DFT results

Formula; Space group; Functional; Bulk modulus B [GPa]; measured
NiZnAl4; P4/mcc; r2SCAN; 104; -
CA6 (CaAl12O19); P63/mmc, no. 194; r²SCAN+rVV10; 222; -
Li2ZnMnF6; R-3, no. 148; r2SCAN; 80; -
BaGa2SiSe6; P1, no. 1; r2SCAN; 30; -
Bi2OF4; C2/c, no. 15; r²SCAN+rVV10; 65; -
Hf2InC MAX phase; P63/mmc; r²SCAN+rVV10; 143; -
Mn4FeGa5; P4/mmm, no. 123; r2SCAN; 108; -
TiNbTc2; Fm-3m; r2SCAN; 234; -
CrP2O7; P21/c, no. 14; r²SCAN+U; 84; -
copper cobaltite (CuCo2O4); I41/amd, no. 141; r²SCAN+U; 213; -
stishovite (silicon dioxide); P42/mnm, no. 136; r2SCAN; 310; bulk modulus 305 GPa (stishovite, adiabatic)
Fe2O(BO3); P21/c, no. 14; r²SCAN+U+rVV10; 161; -
Ba4SnSb; I4mm, no. 107; r²SCAN+rVV10; 24; -
Sc6Ru5Ag; Immm, no. 71; r2SCAN; 140; -
HfPd15Pb4; P4/mmm, no. 123; r2SCAN; 152; -
CaLaNi2; Amm2, no. 38; r2SCAN; 45; -